Formula & Symmetry & measured & Method & Theoretical electronic band gap [eV] \\
\hline
NiAs-type MnSe & P63/mmc & MnSe (NaCl type, Fm-3m): band gap 2.5 eV & HSE06 & 1.8 \\